Computed values

Crystal	Symmetry	Functional	Result
HfTiSnC	P-3m1	r²SCAN	bulk modulus B 142 GPa
NiVBr6	P-31m	HSE	calculated Eg^dir 1.65 eV
Li₄Pu₃S₈Y	R3̄m	r²SCAN	m*_DOS (electrons) 14 mₑ; effective density of states for electrons at T = 300 K 1.4e+21 cm⁻³; energy offset of the next same-spin conduction band 0.00 eV; ΔE from CBM to opposite-spin CBM 0.70 eV; hole effective mass 38 mₑ; DOS effective mass m*_DOS (holes) 18 mₑ
O₇Rh₂Sr₂	Fd3̄m	r²SCAN	average spin moment per Rh atom including induced moments 2 Bohr magnetons
IrSe₆Ti₃	R3̄	r²SCAN	DOS at EF with SOC 0.57 per eV per atom
B₂Eu₃Ni₁₃	P6/mmm	r²SCAN	shortest Ni–B distance 2.02 Å; NN Ni–Ni separation 2.42 Å; shortest Eu–Ni distance 2.88 Å
cadmium thiogermanate (Cd₄GeS₆)	Cc	r²SCAN	Vzz(Ge) 1.98 ×10²¹ V/m²; EFG asymmetry parameter η at the Ge site 0.74; abs(CQ) for Ge 9.39 MHz; highest Ge NQR frequency 1.49 MHz
C₂GeMg₃Ni₉	P3̄m1	HSE	calculated energy gap 0.00 eV